[r²SCAN] orthorhombic K2CuP (Cmcm, #63): hydrogenic donor ionization energy ED = 78.5 meV, donor Bohr radius = 9.3 Å, static relative permittivity εr screening a point charge = 10.1
[r²SCAN] tetragonal KNaLaTaO5 (P4/nmm, #129): hydrogenic donor ionization energy ED = 168.74 meV, donor Bohr radius = 3.8 Å, static relative permittivity εr screening a point charge = 13.0
[r²SCAN] tetragonal Sc3InS6 (I4_1/amd, #141): hydrogenic donor ionization energy ED = 36.5 meV, donor Bohr radius = 15.0 Å, static relative permittivity εr screening a point charge = 13.1
[r²SCAN] monoclinic RbCu3S2 (C2/m, #12): hydrogenic donor ionization energy ED = 29.1 meV, donor Bohr radius = 20.4 Å, static relative permittivity εr screening a point charge = 12.3
[r²SCAN] orthorhombic ordered In0.5Ga0.5N (Pmc2_1, #26): hydrogenic donor ionization energy ED = 10.7 meV, donor Bohr radius = 57.5 Å, static relative permittivity εr screening a point charge = 11.7
[r²SCAN] tetragonal ordered MgSe0.5S0.5 (P-4m2, #115): hydrogenic donor ionization energy ED = 102.5 meV, donor Bohr radius = 11.0 Å, static relative permittivity εr screening a point charge = 6.5
[r²SCAN] tetragonal Na2ZnSiS4 (I-4, #82): hydrogenic donor ionization energy ED = 78.8 meV, donor Bohr radius = 11.4 Å, static relative permittivity εr screening a point charge = 8.2
[r2SCAN+rVV10] CaMgS2 (R-3m): hydrogenic donor ionization energy ED = 59.2 meV, donor Bohr radius = 9.7 Å, static relative permittivity εr screening a point charge = 12.3
[r2SCAN+rVV10] ZnAl2Se4 (I-4): hydrogenic donor ionization energy ED = 51.8 meV, donor Bohr radius = 16.6 Å, static relative permittivity εr screening a point charge = 8.3
[r²SCAN] trigonal SrMg2As2 (P-3m1, #164): hydrogenic donor ionization energy ED = 51.2 meV, donor Bohr radius = 10.1 Å, static relative permittivity εr screening a point charge = 13.1
[r2SCAN+rVV10] LiScS2 (R-3m): hydrogenic donor ionization energy ED = 36.8 meV, donor Bohr radius = 10.4 Å, static relative permittivity εr screening a point charge = 18.1
[r²SCAN] monoclinic SrSnGeO5 (C2/c, #15): hydrogenic donor ionization energy ED = 54.0 meV, donor Bohr radius = 12.2 Å, static relative permittivity εr screening a point charge = 11.1
[r2SCAN+rVV10] monoclinic MgBe2Te3 (Cc, #9): hydrogenic donor ionization energy ED = 81.4 meV, donor Bohr radius = 10.7 Å, static relative permittivity εr screening a point charge = 8.2
[r²SCAN] rhombohedral Ba3SrSnO6 (R-3c, #167): hydrogenic donor ionization energy ED = 27.9 meV, donor Bohr radius = 15.3 Å, static relative permittivity εr screening a point charge = 16.6
[PBEsol] tetragonal Zn2AuAlS4 (I-42m, #121): hydrogenic donor ionization energy ED = 23.2 meV, donor Bohr radius = 30.7 Å, static relative permittivity εr screening a point charge = 10.1
[r2SCAN+rVV10] β-NaFeO2-type LISe: hydrogenic donor ionization energy ED = 58.5 meV, donor Bohr radius = 15.3 Å, static relative permittivity εr screening a point charge = 8.1
[r²SCAN] tetragonal AgZn2InS4 (I-4, #82): hydrogenic donor ionization energy ED = 30.1 meV, donor Bohr radius = 26.0 Å, static relative permittivity εr screening a point charge = 9.2
[r²SCAN] Na2GeO3 (Cmc21): hydrogenic donor ionization energy ED = 267.4 meV, donor Bohr radius = 5.2 Å, static relative permittivity εr screening a point charge = 5.6
[r²SCAN] BaZnO2 (P3121): hydrogenic donor ionization energy ED = 40.9 meV, donor Bohr radius = 12.9 Å, static relative permittivity εr screening a point charge = 13.6
[r2SCAN+rVV10] defect chalcopyrite zinc indium selenide: hydrogenic donor ionization energy ED = 19.9 meV, donor Bohr radius = 35.5 Å, static relative permittivity εr screening a point charge = 10.2
[r2SCAN+rVV10] orthorhombic RbAuSe (Cmcm, #63): hydrogenic donor ionization energy ED = 136.0 meV, donor Bohr radius = 7.9 Å, static relative permittivity εr screening a point charge = 7.1
[r²SCAN] tetragonal Zn2SiSe4 (I-4, #82): hydrogenic donor ionization energy ED = 30.9 meV, donor Bohr radius = 24.6 Å, static relative permittivity εr screening a point charge = 9.5
[r²SCAN] orthorhombic ordered Ga0.75Al0.25N (Pmn2_1, #31): hydrogenic donor ionization energy ED = 38.9 meV, donor Bohr radius = 19.7 Å, static relative permittivity εr screening a point charge = 9.4
[r²SCAN] orthorhombic Cd2ZnS3 (Imm2, #44): hydrogenic donor ionization energy ED = 29.9 meV, donor Bohr radius = 26.5 Å, static relative permittivity εr screening a point charge = 9.1
[r2SCAN+rVV10] monoclinic Ca3Al2P4 (C2/c, #15): hydrogenic donor ionization energy ED = 68.8 meV, donor Bohr radius = 6.7 Å, static relative permittivity εr screening a point charge = 15.8
[r2SCAN+rVV10] orthorhombic Rb2SnAs2 (Ibam, #72): hydrogenic donor ionization energy ED = 31.8 meV, donor Bohr radius = 23.5 Å, static relative permittivity εr screening a point charge = 9.9
[r2SCAN+rVV10] tetragonal Al2SeS2 (I4_1md, #109): hydrogenic donor ionization energy ED = 133.7 meV, donor Bohr radius = 8.2 Å, static relative permittivity εr screening a point charge = 6.6
[r2SCAN+rVV10] InGaAsP (R3m): hydrogenic donor ionization energy ED = 4.9 meV, donor Bohr radius = 110.0 Å, static relative permittivity εr screening a point charge = 13.3
[r²SCAN] tetragonal BeGa2S4 (I-4, #82): hydrogenic donor ionization energy ED = 82.7 meV, donor Bohr radius = 10.3 Å, static relative permittivity εr screening a point charge = 8.4
[r2SCAN+rVV10] tetragonal NaAlSe2 (I-42d, #122): hydrogenic donor ionization energy ED = 65.8 meV, donor Bohr radius = 14.6 Å, static relative permittivity εr screening a point charge = 7.6
[r²SCAN] orthorhombic Mg2SiSe4 (Pnma, #62): hydrogenic donor ionization energy ED = 81.6 meV, donor Bohr radius = 8.7 Å, static relative permittivity εr screening a point charge = 10.1
[r2SCAN+rVV10] anhydrite (calcium sulphate): hydrogenic donor ionization energy ED = 256.0 meV, donor Bohr radius = 4.74 Å, static relative permittivity εr screening a point charge = 6.4